According to HSE03, LaNiGa₅ (P4/mmm, tetragonal) has a frequency of the lowest Γ-point optical mode (negative values denote imaginary frequencies) of 47.08 cm⁻¹.

At the LDA (VWN) level, Zr₃Zn (I4/mmm, tetragonal) shows an average DOS within approximately ±0.2 eV of the Fermi level of 0.743 states/eV per atom and an avg. Fermi velocity v_F of 3.145 10⁵ m/s.